BiTe2 in C2/m, temperature: 600, bands: hse06, carriers: electrons, doping: 19
functional: strained cells' stresses (r²SCAN+rVV10)
longitudinal modulus, as AMSET was given it: 39 GPa

Cs2CuNbTe4 in Fddd
functional: r2SCAN
shear modulus: 4 GPa
Young's modulus: 12 GPa